Calculated properties

Within TPSS, AgGaGeO4 in I-4, tetragonal (in the AgAlGeO4 lattice) is found to have a calculated min. direct gap of 1.490 eV. Within SCAN0, Au2InGaS4 in I-4, tetragonal (in the Ag2InGaS4 lattice) is found to have a calculated band gap of 1.38 eV. Sr3Ca5Ru2N8 in P1, triclinic was studied in SevenNet-0 (machine-learned potential) (remark: doubtful: the cell and its end members may not have kept one structure), where its energy of mixing ΔE_mix (reference states: Ca4RuN4 and Sr4RuN4, both in space group P-1) equals 2.411 meV atom⁻¹. TiCo5 in Cmmm, orthorhombic (in the TiIr5 lattice) was studied in DFT (LDA) (remark: doubtful), where its total magnetic moment per atom equals 1.06 μB per atom. Within optPBE-vdW, MgCdSTe in P3m1 (+0.5% uniaxial strain along [0001]) is found to have a strain energy of 0.102 meV atom⁻¹ and a uniaxial tensile stress (negative in compression) of 0.265 GPa. Within DFT-PBEsol, Ca2PdZn3 in R-3m, rhombohedral is found to have a B_0 of 68 GPa. Zn6TiO8 in Fm-3m, cubic (ε_[111] = +0.75%, uniaxial) was studied in PET-OMat-S (machine-learned potential), where its strain energy equals 0.299 meV atom⁻¹ and its uniaxial tensile stress (negative in compression) equals 1.222 GPa. Within DFT-r2SCAN, FeGa2Te4 in P-42m, tetragonal (ε_[001] = -2.4%, uniaxial) (remark: not the ground state) is found to have a lowest q = 0 optical phonon frequency ν_opt (minus sign if imaginary) of 56.13 cm^-1. GeSe2 in I-42d, tetragonal (in the GeS2 lattice) was studied in DFT-HSE06, where its calculated band gap equals 1.66 eV. As measured, unstrained GeSe2 (amorphous) has an optical gap of 2.1 eV (298 K). Within DFT-PBEsol, RuAl2 in I4/mmm, tetragonal (uniaxial [001] strain of +2.25%, laterally clamped) is found to have a lowest q = 0 optical phonon frequency ν_opt (minus sign if imaginary) of 236.6 cm^-1. Nb3Co in Fm-3m, cubic was studied in optB88-vdW, where its density of states within about 0.2 eV of the Fermi energy equals 0.888 states/eV per atom, its average Fermi velocity equals 3.000 10⁵ m/s, its Hill-averaged shear modulus G_H equals 74.98 GPa, its VRH-averaged elastic modulus E equals 198.4 GPa, its elastic modulus C11 equals 313.4 GPa and its elastic modulus C12 equals 124.3 GPa. Within PBEsol+DMFT, TiSe2 in R3m, rhombohedral is found to have a maximum long-time d-shell magnetic moment in the paramagnetic phase of 0.077 μ_B, a maximum instantaneous local moment of a d shell of 1.471 μ_B and a quasi-particle mass in units of the bare band mass of 1.088. Within DFT-r2SCAN, Rb2SnTeO6 in R3 is found to have a static dielectric constant ε_0 of 7.3. SiTe2 in Ibam, orthorhombic was studied in PET-OMat-S+D3(BJ) (machine-learned potential), where its E_f equals 0.02 eV per atom. Within PET-OMat-S+D3(BJ) (machine-learned potential), Li2TeIBr5 in Cm, monoclinic (ε_[100] = -2%, uniaxial) is found to have a strain energy of 1.261 meV atom⁻¹ and a uniaxial tensile stress (negative in compression) of -0.703 GPa. Ti6RhNi in Pm-3, cubic was studied in MACE-MPA-0 (machine-learned potential) (remark: without LO-TO splitting), where its highest-frequency Γ mode without LO–TO splitting equals 251 cm^-1.